{"compound": "orthorhombic La2GeSi3", "space_group": "Imm2, orthorhombic", "method": "DFT-r2SCAN", "germanium electric field gradient (Vzz) [×10²¹ V/m²]": -9.89, "ηQ(Ge)": 0.65, "Ge NQCC (absolute value) [MHz]": 46.9, "frequency of the uppermost Ge NQR line [MHz]": 7.54}
{"compound": "tetragonal SrRhC2", "space_group": "P4_1, tetragonal", "method": "DFT-r2SCAN", "avg. Bader vol. (Sr) [Å3]": 17.1, "avg. Bader vol. (Rh) [Å3]": 20.1, "avg. Bader vol. (C) [Å3]": 12.2}
{"compound": "LaMg2Pd2", "space_group": "I4/mmm", "method": "DFT-r2SCAN", "density of states at the Fermi level [per eV per atom]": 0.45}
{"compound": "hexagonal ZrRhSn", "space_group": "P-62c, hexagonal", "method": "DFT-r2SCAN", "reflectivity at 450 nm [%]": 47, "reflectivity at 550 nm [%]": 55, "reflectivity at 633 nm [%]": 52, "reflectivity at 650 nm [%]": 52}
{"compound": "monoclinic La10Sb3Se7", "space_group": "C2/m, monoclinic", "method": "r2SCAN+rVV10", "ΔHf [eV/atom]": -2.04}
{"compound": "cubic La6Pt13Ga4", "space_group": "Im-3m, cubic", "method": "DFT-r2SCAN", "density of states at the Fermi energy including spin-orbit interaction [per eV per atom]": 0.29}
{"compound": "W3Mo5", "space_group": "Cmmm", "method": "DFT-r2SCAN", "K0 [GPa]": 290}
{"compound": "monoclinic CeZrN2Te", "space_group": "P2_1/m, monoclinic", "method": "r2SCAN shifted to the HSE06 gap", "long-wavelength index of refraction": 3.26, "ε∞": 10.6, "refractive index n (λ = 589 nm)": 3.80, "Δn (long-wavelength limit)": 0.343, "Δn at 589 nm": 0.493, "threshold energy for direct absorption of 1 per micrometer [eV]": 1.19}
{"compound": "orthorhombic DyNiGa2", "space_group": "Cmcm, orthorhombic", "method": "DFT-r2SCAN", "density of states at the Fermi level [per eV per atom]": 0.36}
{"compound": "trigonal TlCaVCl6", "space_group": "P312, trigonal", "method": "r2SCAN+U+rVV10", "net magnetization [T]": 0.089}
{"compound": "SrGaSi", "space_group": "P-6m2", "method": "DFT-r2SCAN", "4d-projected local density of states at the Fermi level per eV per strontium atom": 0.49, "4s-projected local density of states at the Fermi level per eV per gallium atom": 0.025, "4p-projected local density of states at the Fermi level per eV per gallium atom": 0.23, "3p-projected local density of states at the Fermi level per eV per silicon atom": 0.16}
{"compound": "tetragonal SrCu2P2", "space_group": "P4/nmm, tetragonal", "method": "DFT-r2SCAN", "4d-projected local density of states at the Fermi level per eV per strontium atom": 0.14, "3d-projected local density of states at the Fermi level per eV per copper atom": 0.22, "3p-projected local density of states at the Fermi level per eV per phosphorus atom": 0.49}